crystal & symmetry & case & observed & theory & result \\
\hline
Ca$_{2}$HgO$_{3}$ & R-3m, #166 & - & - & DFT-PBEsol & B$_{0}$ 90 GPa \\
HfSe & P6$_{3}$/mmc, #194 & - & - & LAK & calculated VBM–CBM gap 0.0 eV \\
Bi2Pd & I4/mmm & - & - & DFT (LDA) & near-Fermi-level density of states (DOS, window half-width ≈ 0.2 eV) 0.418 states/eV per atom; average electron speed at the Fermi level 8.638 10⁵ m/s \\
HfSi$_{6}$TiW & P2, #3 & - & - & MS-PBEl & near-Fermi-level density of states (DOS, window half-width ≈ 0.2 eV) 0.244 states/eV per atom \\
Al$_{3}$CuP$_{2}$Se$_{2}$ & P-4m2, #115 & - & - & DFT (LDA) & orientationally averaged effective hole mass (harmonic average) 0.489 mₑ; shear modulus (VRH average) 37.44 GPa; E$_{VRH}$ 97.95 GPa; second-order elastic constant C$_{11}$ 146.2 GPa; second-order elastic constant C$_{12}$ 42.30 GPa \\
BaGe2Si2 & P-3m1 & - & - & DFT (LDA) & atomic volume 23 Å^3/atom \\
HfZrO4 & Cmmm & at 3 GPa & - & DFT-PBEsol & lowest optical phonon frequency at Γ (imaginary shown as negative) 102.1 1/cm; orientation-averaged phonon thermal conductivity at 300 K 20.11 W/m-K; Tr(κ$_{L}$)/3 at 300 K with zero isotopic mass variance 20.30 W/m-K \\
NbS$_{2}$ & R-3m, #166 & - & NbS2 (phase not stated): band gap 0 eV (a metal, no gap) & r²SCAN+rVV10+SOC & calculated VBM–CBM gap 0.0 eV \\